Simulation summary

Li2Pb3Se4 (space group C2/m, #12) was studied in r²SCAN shifted to the HSE06 gap+SOC, where its 589 nm refractive index for polarization 3° off the c-axis equals 3.93, its index of refraction for b-polarized light (589 nm) equals 4.54 and its n (λ = 589 nm, E nearly ⊥ bc) equals 4.51. C26H31NO4 (space group P1, #1) was studied in r²SCAN+rVV10 shifted to the HSE06 gap, where its index of refraction at 13° to the a-axis for a wavelength of 589 nm equals 1.66, its 589 nm refractive index for polarization 39° off the c-axis equals 1.76 and its refractive index n at 51° from [010] (λ = 589 nm) equals 1.81. Within r²SCAN shifted to the HSE06 gap, sodium zinc orthosilicate (Na2ZnSiO4) (space group Pna2_1, #33) is found to have a refractive index along the a axis at 589 nm of 1.61, an index of refraction for b-polarized light (589 nm) of 1.60 and a refractive index nc at 589 nm of 1.60. hexagonal thulium manganite (space group P6_3cm, #185) was studied in r²SCAN+U shifted to the HSE06 gap, where its refractive index at 589 nm (E ⊥ c) equals 2.15 and its refractive index nc at 589 nm equals 2.21. Within r²SCAN+U+rVV10 shifted to the HSE06 gap, Mn(H2PO4)2·4H2O (space group P-1, #2) is found to have a 589 nm refractive index for polarization 43° off the c-axis of 1.53, an index of refraction at 34° to the a-axis for a wavelength of 589 nm of 1.53 and a refractive index n at 47° from [010] (λ = 589 nm) of 1.56. RbAgRe2O8 (space group C2/m) was studied in r²SCAN shifted to the HSE06 gap, where its refractive index n for 589 nm light polarised almost normal to the a–b plane equals 1.89, its index of refraction at 5° to the a-axis for a wavelength of 589 nm equals 1.97 and its index of refraction for b-polarized light (589 nm) equals 1.97. Within r²SCAN shifted to the HSE06 gap, Na2NdSmS4 (space group P2/m, #10) is found to have an index of refraction for 589 nm light polarized perpendicular to the bc-plane of 2.26, an index of refraction for b-polarized light (589 nm) of 2.41 and a refractive index nc at 589 nm of 2.41. RbKCuBr4 (space group P2_1/m, #11) was studied in r²SCAN+rVV10 shifted to the HSE06 gap, where its refractive index n for 589 nm light polarised almost normal to the a–b plane equals 1.80, its index of refraction at 6° to the a-axis for a wavelength of 589 nm equals 1.81 and its refractive index n at 6° from [010] (λ = 589 nm) equals 3.07.